| compound | case | theory | mean bond length of Zr (inside a domain) [Å] | mean bond length of Zr (at the wall) [Å] | mean bond length of Zr (at the moving wall's transition state) [Å] |
|---|---|---|---|---|---|
| the head-to-tail 90° domain wall on (011) in polar orthorhombic (Pca21) ZrO2 | a twin that exchanges b and c, by the operation (a,c,-b) | r²SCAN+rVV10 | 2.160 | 2.177 | 2.189 |